DFT results

[LAK on r2SCAN geometries] amorphous InGaO_x (In/Ga = 2/1), O atom (bonded to 3 In and 1 Ga; 3.59 Å from the defect) at interstitial H (charge +1; as a hydroxyl; nearest metals Ga at 2.5 Å, Ga at 2.6 Å, In at 2.7 Å, In at 2.8 Å and In at 2.9 Å) (remark: such values missed their lab check; a learned potential made the glass): quadrupole coupling C_Q of ¹⁷O = 1.72 MHz
[harmonic transition-state theory on RPBE//rev-vdW-DF2] reaction Ir(chd)* + O* → Ir(cyclo[CH2CHCHCHCHCH])* + OH* on Ir(111), chd: 1,3-cyclohexadiene: log10 of the forward rate constant in s⁻¹ (200 °C, per site at unit coverages) = -0.3, log10 of the forward rate constant in s⁻¹ (300 °C, per site at unit coverages) = 2.0, log10 of the forward rate constant in s⁻¹ (400 °C, per site at unit coverages) = 3.6, log10 of the backward rate constant in s⁻¹ (300 °C, per site at unit coverages) = 4.0
[LAK on r2SCAN geometries] amorphous phase of In-Ga-Zn-O with 1:2:1 cation stoichiometry, In atom (bonded to 6 O; 3.93 Å from the defect) at interstitial H (charge -1; as H on metal; nearest metals In at 1.8 Å, Ga at 2.2 Å, Ga at 2.7 Å, Zn at 3.1 Å and In at 3.1 Å) (remark: such values missed their lab check, which had only other elements; a learned potential made the glass; usually not the lowest form at this charge): quadrupole coupling C_Q of ¹¹⁵In = 223 MHz
[transition-state theory on ωB97M-V//r2SCAN+rVV10] OH-terminated amorphous SiO₂ (4.1 OH nm⁻²), reaction O-H* + AlCl3 → O-AlCl2* + HCl, 1.45 nm² cell, gas at 10 Pa (remark: r2SCAN+rVV10 missed its lab check on sticking probabilities; one patch of a glass that a learned potential made; the adsorbed and transition states count from slightly different forms of the surface; the slab has a lower form): log10 of the net rate per site in s⁻¹, ignoring competing reactions (150 °C) = 3.9, log10 of the net rate per site in s⁻¹, ignoring competing reactions (250 °C) = 4.3, log10 of the net rate per site in s⁻¹, ignoring competing reactions (350 °C) = 4.3, log10 of the net rate per site in s⁻¹, ignoring competing reactions (450 °C) = 4.2
[r2SCAN] IrSi in Pnma, interstitial carbon (Cᵢ), most stable site, C next to 3 Ir and 2 Si (remark: rough, from a coarse k-mesh): relaxation volume = 9.2 Å³
[r2SCAN] TiN in Fm-3m, freestanding 1.91 nm thick membrane with (100) surface orientation, made, 9 atomic layers: relaxed interlayer spacing (layers 1 and 2 from the top) = 2.090 Å, relaxed interlayer spacing (layers 2 and 3 from the top) = 2.112 Å, relaxed interlayer spacing (layers 3 and 4 from the top) = 2.129 Å
[ωB97M-V//ωB97X-D3(BJ)] cleavage of free Si(SH)₃⁺ into Si(SH)₂ and SH with the charge remaining on Si(SH)₂ (remark: not checked against measurements): dissociation energy at 0 K = 3.94 eV
[harmonic transition-state theory on r2SCAN+rVV10//rev-vdW-DF2] the reaction H2O* + Cl* → HCl* + OH* on Si-terminated tetragonal MoSi2(112) (remark: the same calculation in rev-vdW-DF2 missed its lab check on barriers): log10 of the backward rate constant in s⁻¹ (300 °C, per site at unit coverages) = 12.1